Bi2O2Se (space group #139), +1.5% uniaxial strain along [001] by PBE+D3(BJ) (remark: without LO-TO splitting) -> maximum zone-center phonon frequency (no LO-TO splitting) 442 cm^-1